Calculations on Ta_Np (next to 4 O and 2 S) in Np₄SO₃ in Pm3̄m (25% Ta substitution) with HSE06 yield a net μ_spin per cell of 11.69 μ_B and a max. atomic spin moment ms of 3.310 μ_B.

With LDA, we obtain for Mn_Li (6-fold site) in Li₄HgP₂ in R3̄m (1 in every 16 substituted) a net μ_spin per cell of 4.067 μ_B and a max. atomic spin moment ms of 3.534 μ_B.

With r2SCAN, we obtain for Ir_Ag in Ag₂CO₃ in P2₁/m (12.5% Ir substitution) a net μ_spin per cell of 2 μ_B.

With AM05, we obtain for Vac_In⁰ in InGaAl₂O₆ in R3̄ (40 atoms/cell) a net μ_spin per cell of 3 μ_B and a max. atomic spin moment ms of 0.299 μ_B.

With AM05, we obtain for Vac_In⁰ (site 1 of 2) in In₂S₃ in Fddd (40 atoms/cell) a net μ_spin per cell of 2.993 μ_B and a max. atomic spin moment ms of 0.630 μ_B.

With TASK, we obtain for As substituting for O (4-fold site) in In2Si2O7 in Fd-3m (1 in 28) a net μ_spin per cell of 1 μ_B and a max. atomic spin moment ms of 0.222 μ_B.

With PBEsol, we obtain for Vac_Zn⁰ in Ba₂ZnO₂Cl₂ in C2/m (28 atoms/cell) a net μ_spin per cell of 2 μ_B and a max. atomic spin moment ms of 0.760 μ_B.

Calculations on Vac_Ga⁰ in In₃GaP₄ in Pmm2 (32 atoms/cell) with r2SCAN (remark: doubtful: the moment doesn't fit the electron count, so bands are partly filled on this k-mesh) yield a net μ_spin per cell of 1.889 μ_B and a max. atomic spin moment ms of 0.192 μ_B.